Compound	System	Method	Remark	Energy barrier measured from the isolated adsorbed reactants [eV]
the reaction cyclo[C(C(C)(CH3))CHCHC(CH)CHCH]* + O* → cyclo[C(C(C)(CH3))CHCHC(C)CHCH]* + OH* on Ru(10-11)	-	rev-vdW-DF2	this method missed its lab check	1.25
MoHO2Cl* + H* → MoO2Cl* + H2* on Mo(110)	-	r2SCAN+rVV10//rev-vdW-DF2	the same calculation in rev-vdW-DF2 missed its lab check	1.34
the reaction Ti(CH3CH(CH3)O)* + H* → Ti* + CH3CH(CH3)OH* on Al-terminated Al3Ti(110)	-	RPBE//rev-vdW-DF2	only an estimate, as no saddle converged	2.30
reaction RhCp(CO)2* + H* → Rh(CO)2* + CpH* on Rh(211)	-	optB88-vdW//rev-vdW-DF2	the same calculation in rev-vdW-DF2 missed its lab check; a bond is so stretched that an adsorbate may be little more than its pieces; the saddle is only one stage's, and another may be higher; DFT didn't follow the whole path	0.89
reaction Ir(EtCp)(chd)* + O* → Ir(EtCp)* + cyclo[CH(O)CHCH2CH2CHCH]* on Ir(111)	chd: 1,3-cyclohexadiene	rev-vdW-DF2	this method missed its lab check; the path may rise further; only an estimate, as no saddle converged	1.17
the reaction TiBr* + H* → Ti* + HBr* on Al-terminated γ-TiAl(110)	-	r2SCAN+rVV10//rev-vdW-DF2	the same calculation in rev-vdW-DF2 missed its lab check; the energy of spin polarization is rev-vdW-DF2's; only an estimate, as no saddle converged; the slab's lower magnetic state isn't used	2.80
the reaction CH3C(O)NCH2* + O* → CH3C(O)NCH* + OH* on Cu(111)	-	rev-vdW-DF2	this method missed its lab check	0.99